At the DD-PBE0 on HSE06 geometries level, the N_O–H_i center in baddeleyite-type HfO2 (charge -1, spin 1/2, on the O site with 3 Hf at a mean 2.08 Å, about C1 symmetry, nucleus: H with 1 N at 1.03 Å and 2 Hf at 2.39 to 2.48 Å, part of the defect, 2.39 Å from the atom with the most spin) (remark: this charge is never the stable one) shows an isotropic ¹H HFCC a_iso of 6.58 MHz, a ¹H dipolar hyperfine coupling T (A∥ = a_iso + 2T) of 1.82 MHz and a N↑ − N↓ in the atom's Voronoi cell of 0.011 electrons.
According to HSE06 hybrid DFT, F on O's site next to interstitial H in HfZrO4 (Pc) (polar orthorhombic phase, Hf and Zr in alternate (001) planes, charge +1, spin 1/2, on the O site with 1 Hf and 2 Zr at a mean 2.11 Å, about C1 symmetry, nucleus: H with 1 O at 0.97 Å, 1 Zr at 2.44 Å and 1 Hf at 2.47 Å, part of the defect, 4.82 Å from the atom with the most spin) (remark: this charge is never the stable one) has an isotropic ¹H HFCC a_iso of 0.02 MHz, a ¹H dipolar hyperfine coupling T (A∥ = a_iso + 2T) of 0.55 MHz and a N↑ − N↓ in the atom's Voronoi cell of 0.000 electrons.
At the PBEsol on HSE06 geometries level, C on Al's site next to interstitial H in α-Al2O3 (R-3c) (charge +1, spin 1/2, about C1 symmetry, nucleus: H with 1 O at 0.98 Å, part of the defect, 2.16 Å from the atom with the most spin) (remark: this charge is never the stable one) shows an isotropic ¹H HFCC a_iso of 0.56 MHz, a ¹H dipolar hyperfine coupling T (A∥ = a_iso + 2T) of 3.83 MHz and a N↑ − N↓ in the atom's Voronoi cell of 0.009 electrons.
At the r²SCAN on HSE06 geometries level, the H_i–H_i center in m-ZrO2 (charge -1, spin 1/2, about C1 symmetry, nucleus: H with 1 O at 0.98 Å and 1 Zr at 2.40 Å, part of the defect, 2.4 Å from the atom with the most spin) (remark: this charge is never the stable one) shows an isotropic ¹H HFCC a_iso of 13.1 MHz, a ¹H dipolar hyperfine coupling T (A∥ = a_iso + 2T) of 2.14 MHz and a N↑ − N↓ in the atom's Voronoi cell of 0.014 electrons.
According to r²SCAN on HSE06 geometries, Cl on C's site next to interstitial H in 4H-SiC (P63mc) (4H polytype, charge +1, spin 1/2, on the quasi-cubic site of C, about C1 symmetry, nucleus: H with 1 Si at 1.47 Å, part of the defect, 5.31 Å from the atom with the most spin) has an isotropic ¹H HFCC a_iso of 5.87 MHz, a ¹H dipolar hyperfine coupling T (A∥ = a_iso + 2T) of 0.29 MHz and a N↑ − N↓ in the atom's Voronoi cell of 0.003 electrons.
At the HSE06 hybrid DFT level, the Ag_Si–H_i center in Si (charge +1, spin 1/2, about C1 symmetry, nucleus: H with 1 Si at 1.55 Å and 1 Ag at 1.77 Å, part of the defect, 2.97 Å from the atom with the most spin) shows an isotropic ¹H HFCC a_iso of -9.61 MHz, a ¹H dipolar hyperfine coupling T (A∥ = a_iso + 2T) of 2.72 MHz, a N↑ − N↓ in the atom's Voronoi cell of 0.026 electrons, a site-projected net spin of s character (PAW sphere) of -0.002 electrons and a l = 1 component of the spin population in the atom's PAW sphere of 0.001 electrons.
According to PBEsol on HSE06 geometries, a vacancy of Si next to interstitial H in alpha-quartz SiO2 (P3221) (charge +1, spin 1, about C1 symmetry, nucleus: H with 1 O at 0.96 Å, part of the defect, 2.85 Å from the atom with the most spin) has an isotropic ¹H HFCC a_iso of -0.09 MHz, a ¹H dipolar hyperfine coupling T (A∥ = a_iso + 2T) of 3.81 MHz and a N↑ − N↓ in the atom's Voronoi cell of 0.005 electrons.
According to PBEsol on HSE06 geometries, a vacancy of N next to interstitial H in beta-Si3N4 (P63/m) (charge +1, spin 1/2, on the N site with 3 Si at a mean 1.73 Å, about Cs symmetry, nucleus: H with 1 Si at 1.54 Å, part of the defect, 2.18 Å from the atom with the most spin) (remark: this charge is never the stable one) has an isotropic ¹H HFCC a_iso of 80.4 MHz, a ¹H dipolar hyperfine coupling T (A∥ = a_iso + 2T) of 20.7 MHz and a N↑ − N↓ in the atom's Voronoi cell of 0.205 electrons.
At the r²SCAN on HSE06 geometries level, a vacancy of C next to interstitial H in C (Fd-3m) (charge -2, spin 1/2, about Cs symmetry, nucleus: H with 1 C at 1.10 Å, part of the defect, 1.96 Å from the atom with the most spin) shows an isotropic ¹H HFCC a_iso of 2.02 MHz, a ¹H dipolar hyperfine coupling T (A∥ = a_iso + 2T) of -7.10 MHz and a N↑ − N↓ in the atom's Voronoi cell of 0.042 electrons.
At the HSE06 hybrid DFT level, a vacancy of Si next to interstitial H in zinc-blende SiGe (F-43m) (an ordered alloy, charge 0, spin 1/2, about Cs symmetry, nucleus: H with 1 Ge at 1.54 Å, part of the defect, 2.82 Å from the atom with the most spin) shows an isotropic ¹H HFCC a_iso of 0.10 MHz, a ¹H dipolar hyperfine coupling T (A∥ = a_iso + 2T) of 3.19 MHz and a N↑ − N↓ in the atom's Voronoi cell of 0.043 electrons.
According to r²SCAN on HSE06 geometries, the V_B–H_i center in h-BN (at the measured lattice, charge 0, spin 1, about C2v symmetry, nucleus: H with 1 N at 1.02 Å, part of the defect, 1.96 Å from the atom with the most spin) has an isotropic ¹H HFCC a_iso of -6.87 MHz, a ¹H dipolar hyperfine coupling T (A∥ = a_iso + 2T) of 10.3 MHz and a N↑ − N↓ in the atom's Voronoi cell of 0.084 electrons.
According to DD-PBE0 on HSE06 geometries, the V_O–H_i center in α-quartz GeO2 (charge 0, spin 1/2, about C1 symmetry, nucleus: H with 1 O at 0.98 Å, part of the defect, 3.39 Å from the atom with the most spin) (remark: this charge is never the stable one) has an isotropic ¹H HFCC a_iso of -1.40 MHz, a ¹H dipolar hyperfine coupling T (A∥ = a_iso + 2T) of -1.66 MHz and a N↑ − N↓ in the atom's Voronoi cell of 0.003 electrons.